Calculated properties

1. a-InZnO (In:Zn = 1:1), Zn atom (bonded to 5 O; to 4 O without the defect; 2.77 Å from the defect) at interstitial H (charge -1; as a hydroxyl; nearest metals Zn at 2.4 Å, Zn at 2.5 Å, Zn at 2.6 Å, Zn at 2.8 Å and In at 3.3 Å): r2SCAN meta-GGA (remark: not checked against measurements; a learned potential made the glass; it may ionize in a larger cell; metals trap two of the electrons, and in HSE06 such forms are almost never as stable as charge +1; without the cell's charged background, about 0.2 eV higher per unit of positive charge; with the core hole its sign may differ) initial-state Zn 1s binding-energy shift (relative to its element's mean in the defect-free film) -0.19 eV, initial-state Zn 1s binding-energy shift (relative to the same atom without the defect) -0.31 eV
2. amorphous In-Ga-Zn-O (In:Ga:Zn = 2:1:3), Zn atom (bonded to 5 O; 3.50 Å from the defect) at an O vacancy (charge +2; the missing O was bonded to 1 In, 1 Ga and 2 Zn; nearest metals Zn at 2.2 Å, Ga at 2.3 Å, Zn at 2.4 Å, In at 2.6 Å and Zn at 3.4 Å): r2SCAN meta-GGA (remark: not checked against measurements; a learned potential made the glass; without the cell's charged background, about 0.2 eV higher per unit of positive charge; with the core hole its sign may differ) initial-state Zn 1s binding-energy shift (relative to its element's mean in the defect-free film) -0.23 eV, initial-state Zn 1s binding-energy shift (relative to the same atom without the defect) 0.01 eV
3. a-InZnO (In:Zn = 2:1), Zn atom (neighbours O at 1.99, 2.06, 2.08, 2.10 and 2.27 Å; nearest metal In at 2.82 Å), defect-free, quenched sample 4: r2SCAN meta-GGA (remark: not checked against measurements; a learned potential made the glass) initial-state Zn 1s binding-energy shift (relative to its element's mean in the defect-free film) -0.19 eV
4. amorphous In-Ga-Zn-O (In:Ga:Zn = 1:3:6), Zn atom (with a share of the trapped electrons; neighbours O at 2.02, 2.02 and 2.08 Å; nearest metal Ga at 2.46 Å; 1.74 Å from the defect) at an O vacancy (charge 0; the missing O was bonded to 1 Ga and 3 Zn; nearest metals Ga at 1.4 Å, Zn at 1.7 Å, Zn at 1.8 Å, Zn at 2.5 Å and Zn at 3.5 Å): r2SCAN meta-GGA (remark: not checked against measurements; a learned potential made the glass; with the core hole its sign may differ) initial-state Zn 1s binding-energy shift (relative to its element's mean in the defect-free film) 0.73 eV, initial-state Zn 1s binding-energy shift (relative to the same atom without the defect) 0.70 eV
5. amorphous In-Zn oxide (In:Zn = 1:3), Zn atom (neighbours O at 1.92, 1.93, 1.98 and 2.08 Å; nearest metal In at 2.90 Å; 2.21 Å from the defect) at an O vacancy (charge +2; the missing O was bonded to 1 In and 2 Zn; nearest metals Zn at 2.2 Å, In at 2.2 Å, Zn at 2.2 Å, Zn at 2.5 Å and Zn at 2.8 Å): r2SCAN meta-GGA (remark: not checked against measurements; a learned potential made the glass; without the cell's charged background, about 0.2 eV higher per unit of positive charge; with the core hole its sign may differ) initial-state Zn 1s binding-energy shift (relative to its element's mean in the defect-free film) 0.18 eV, initial-state Zn 1s binding-energy shift (relative to the same atom without the defect) 0.60 eV
6. a-GaZnO (Ga:Zn = 1:1), Zn atom (bonded to 4 O and 1 H; to 4 O without the defect; 1.78 Å from the defect) at an O vacancy holding one H (charge +1; as H on metal; the missing O was bonded to 1 Ga and 2 Zn; nearest metals Zn at 1.6 Å, Zn at 1.9 Å, Ga at 2.8 Å, Ga at 3.2 Å and Ga at 3.4 Å): r2SCAN meta-GGA (remark: not checked against measurements; a learned potential made the glass; includes a lasting rearrangement of the glass; without the cell's charged background, about 0.2 eV higher per unit of positive charge; with the core hole its sign may differ) initial-state Zn 1s binding-energy shift (relative to its element's mean in the defect-free film) 0.29 eV, initial-state Zn 1s binding-energy shift (relative to the same atom without the defect) 0.52 eV
7. amorphous In-Ga-Zn-O (In:Ga:Zn = 5:1:3), Zn atom (bonded to 5 O; 3.66 Å from the defect) at an O vacancy holding one H (charge +1; as H on metal; the missing O was bonded to 1 In, 1 Ga and 1 Zn; nearest metals Ga at 1.7 Å, Zn at 1.8 Å, In at 2.3 Å, Zn at 3.4 Å and In at 3.5 Å): r2SCAN meta-GGA (remark: not checked against measurements; a learned potential made the glass; without the cell's charged background, about 0.2 eV higher per unit of positive charge; with the core hole its sign may differ) initial-state Zn 1s binding-energy shift (relative to its element's mean in the defect-free film) -0.14 eV, initial-state Zn 1s binding-energy shift (relative to the same atom without the defect) 0.07 eV
8. amorphous In-Ga-Zn-O (In:Ga:Zn = 5:1:6), Zn atom (bonded to 4 O; 3.82 Å from the defect) at an O vacancy (charge +2; the missing O was bonded to 2 In and 2 Zn; nearest metals Zn at 2.1 Å, In at 2.2 Å, In at 2.6 Å, Zn at 2.8 Å and Zn at 3.1 Å): r2SCAN meta-GGA (remark: not checked against measurements; a learned potential made the glass; without the cell's charged background, about 0.2 eV higher per unit of positive charge; with the core hole its sign may differ) initial-state Zn 1s binding-energy shift (relative to its element's mean in the defect-free film) 0.35 eV, initial-state Zn 1s binding-energy shift (relative to the same atom without the defect) 0.13 eV
9. a-InZnO (In:Zn = 1:5), Zn atom (bonded to 4 O; 3.45 Å from the defect) at an O vacancy (charge +2; the missing O was bonded to 4 Zn; nearest metals Zn at 1.9 Å, Zn at 1.9 Å, Zn at 2.1 Å, Zn at 2.3 Å and Zn at 3.4 Å): r2SCAN meta-GGA (remark: not checked against measurements; a learned potential made the glass; includes a lasting rearrangement of the glass; without the cell's charged background, about 0.2 eV higher per unit of positive charge; with the core hole its sign may differ) initial-state Zn 1s binding-energy shift (relative to its element's mean in the defect-free film) -0.04 eV, initial-state Zn 1s binding-energy shift (relative to the same atom without the defect) -0.09 eV
10. amorphous Ga-Zn oxide (Ga:Zn = 1:2), Zn atom (bonded to 4 O; 2.44 Å from the defect) at an O vacancy holding one H (charge -1; as H on metal; the missing O was bonded to 1 Ga and 2 Zn; nearest metals Zn at 1.5 Å, Ga at 1.6 Å, Zn at 1.9 Å, Ga at 3.2 Å and Zn at 3.2 Å): r2SCAN meta-GGA (remark: not checked against measurements; a learned potential made the glass; metals trap two of the electrons, and in HSE06 such forms are almost never as stable as charge +1; without the cell's charged background, about 0.2 eV higher per unit of positive charge; with the core hole its sign may differ) initial-state Zn 1s binding-energy shift (relative to its element's mean in the defect-free film) -0.05 eV, initial-state Zn 1s binding-energy shift (relative to the same atom without the defect) -0.13 eV
11. amorphous Ga-Zn oxide (Ga:Zn = 2:1), Zn atom (bonded to 6 O; 3.60 Å from the defect) at interstitial H (charge -1; as H on metal; nearest metals Ga at 1.5 Å, Zn at 2.4 Å, Ga at 2.5 Å, Ga at 2.9 Å and Ga at 3.3 Å): r2SCAN meta-GGA (remark: not checked against measurements; a learned potential made the glass; usually not the lowest form at this charge; without the cell's charged background, about 0.2 eV higher per unit of positive charge; with the core hole its sign may differ) initial-state Zn 1s binding-energy shift (relative to its element's mean in the defect-free film) -0.27 eV, initial-state Zn 1s binding-energy shift (relative to the same atom without the defect) 0.12 eV
12. amorphous In-Ga-Zn-O (In:Ga:Zn = 1:1:2), Zn atom (bonded to 4 O and 1 H; to 4 O without the defect; 1.85 Å from the defect) at an O vacancy holding two H (charge 0; as two H on metals; the missing O was bonded to 1 Ga and 2 Zn; nearest metals Ga at 1.9 Å, Zn at 1.9 Å, Zn at 2.1 Å, Zn at 3.1 Å and Ga at 3.3 Å): r2SCAN meta-GGA (remark: not checked against measurements; a learned potential made the glass; with the core hole its sign may differ) initial-state Zn 1s binding-energy shift (relative to its element's mean in the defect-free film) -0.12 eV, initial-state Zn 1s binding-energy shift (relative to the same atom without the defect) -0.08 eV
13. a-InZnO (In:Zn = 1:2), Zn atom (bonded to 4 O; 2.40 Å from the defect) at interstitial H (charge -1; as a hydroxyl; nearest metals Zn at 2.2 Å, Zn at 2.4 Å, Zn at 2.5 Å, Zn at 2.5 Å and Zn at 2.6 Å): r2SCAN meta-GGA (remark: not checked against measurements; a learned potential made the glass; it may ionize in a larger cell; metals trap two of the electrons, and in HSE06 such forms are almost never as stable as charge +1; includes a lasting rearrangement of the glass; without the cell's charged background, about 0.2 eV higher per unit of positive charge; with the core hole its sign may differ) initial-state Zn 1s binding-energy shift (relative to its element's mean in the defect-free film) 0.20 eV, initial-state Zn 1s binding-energy shift (relative to the same atom without the defect) 0.23 eV
14. amorphous In-Ga-Zn-O (In:Ga:Zn = 1:1:4), Zn atom (bonded to 4 O; 3.84 Å from the defect) at interstitial H (charge -1; as H on metal; nearest metals Zn at 1.6 Å, Zn at 1.8 Å, Zn at 2.7 Å, Zn at 3.0 Å and Ga at 3.1 Å): r2SCAN meta-GGA (remark: not checked against measurements; a learned potential made the glass; usually not the lowest form at this charge; without the cell's charged background, about 0.2 eV higher per unit of positive charge; with the core hole its sign may differ) initial-state Zn 1s binding-energy shift (relative to its element's mean in the defect-free film) -0.18 eV, initial-state Zn 1s binding-energy shift (relative to the same atom without the defect) -0.04 eV
15. amorphous In-Ga-Zn-O (In:Ga:Zn = 2:3:1), Zn atom (bonded to 4 O; 2.97 Å from the defect) at an O vacancy (charge +2; the missing O was bonded to 2 In and 1 Ga; nearest metals In at 1.7 Å, Ga at 2.1 Å, In at 2.5 Å, Ga at 2.8 Å and Zn at 3.0 Å): r2SCAN meta-GGA (remark: not checked against measurements; a learned potential made the glass; includes a lasting rearrangement of the glass; without the cell's charged background, about 0.2 eV higher per unit of positive charge; with the core hole its sign may differ) initial-state Zn 1s binding-energy shift (relative to its element's mean in the defect-free film) 0.85 eV, initial-state Zn 1s binding-energy shift (relative to the same atom without the defect) 0.71 eV
16. amorphous In-Ga-Zn-O (In:Ga:Zn = 1:2:1), Zn atom (bonded to 4 O; 3.91 Å from the defect) at an O vacancy holding one H (charge +1; as H on metal; the missing O was bonded to 2 In and 1 Ga; nearest metals Ga at 1.9 Å, In at 2.3 Å, In at 2.3 Å, Zn at 3.0 Å and In at 3.7 Å): r2SCAN meta-GGA (remark: not checked against measurements; a learned potential made the glass; without the cell's charged background, about 0.2 eV higher per unit of positive charge; with the core hole its sign may differ) initial-state Zn 1s binding-energy shift (relative to its element's mean in the defect-free film) -0.17 eV, initial-state Zn 1s binding-energy shift (relative to the same atom without the defect) -0.04 eV
17. amorphous Ga-Zn oxide (Ga:Zn = 1:5), Zn atom (bonded to 4 O; to 3 O without the defect; 3.78 Å from the defect) at an O vacancy with one H 2.5 Å away (charge -1; as H on metal; the missing O was bonded to 1 Ga and 3 Zn; the metals nearest to the vacant site are Ga at 1.6 Å, Zn at 1.6 Å, Zn at 1.7 Å, Zn at 2.5 Å and Ga at 3.2 Å): r2SCAN meta-GGA (remark: not checked against measurements; a learned potential made the glass; metals trap two of the electrons, and in HSE06 such forms are almost never as stable as charge +1; without the cell's charged background, about 0.2 eV higher per unit of positive charge; with the core hole its sign may differ) initial-state Zn 1s binding-energy shift (relative to its element's mean in the defect-free film) 0.38 eV, initial-state Zn 1s binding-energy shift (relative to the same atom without the defect) -0.26 eV
18. amorphous In-Ga-Zn-O (In:Ga:Zn = 2:1:2), Zn atom (bonded to 3 O; to 4 O without the defect; 2.29 Å from the defect) at an O vacancy (charge 0; the missing O was bonded to 1 Ga and 3 Zn; nearest metals Zn at 1.2 Å, Ga at 1.9 Å, Zn at 2.3 Å, Zn at 2.6 Å and Zn at 3.6 Å): r2SCAN meta-GGA (remark: not checked against measurements; a learned potential made the glass; with the core hole its sign may differ) initial-state Zn 1s binding-energy shift (relative to its element's mean in the defect-free film) 0.59 eV, initial-state Zn 1s binding-energy shift (relative to the same atom without the defect) 0.74 eV